Computed values

r²SCAN run on Al2La5BaN2 [#123] finished: surface energy of the most stable facet and termination = 0.32 J/m², WF of the most easily formed facet in its most stable termination = 2.10 eV
HSE run on Na2PbSnS3O12 [#198] finished: calculated band gap Eg = 5.62 eV